Simulation summary

* Hf3Pd12Ga (P4/mmm): r2SCAN real dielectric function ε1(633 nm) 20, imaginary part of the dielectric constant at a wavelength of 633 nm 30
* tetragonal Y2Cu3AuGa4 (#115): r2SCAN real dielectric function ε1(633 nm) -9.3, imaginary part of the dielectric constant at a wavelength of 633 nm 11
* orthorhombic YCuAl (#62): r2SCAN real dielectric function ε1(633 nm) -7.3, imaginary part of the dielectric constant at a wavelength of 633 nm 15
* trigonal indium(III) telluride (#164): r2SCAN+rVV10 real dielectric function ε1(633 nm) 17, imaginary part of the dielectric constant at a wavelength of 633 nm 7.8
* orthorhombic Ca3Zn8In3 (#71): r2SCAN real dielectric function ε1(633 nm) -16, imaginary part of the dielectric constant at a wavelength of 633 nm 24
* orthorhombic Y2Pt4Zn3 (#64): r2SCAN real dielectric function ε1(633 nm) -0.15, imaginary part of the dielectric constant at a wavelength of 633 nm 17
* tetragonal Sc4IrGa3 (#123): r2SCAN real dielectric function ε1(633 nm) -0.35, imaginary part of the dielectric constant at a wavelength of 633 nm 24
* tetragonal SrSc4Zn5 (#123): r2SCAN real dielectric function ε1(633 nm) -0.09, imaginary part of the dielectric constant at a wavelength of 633 nm 16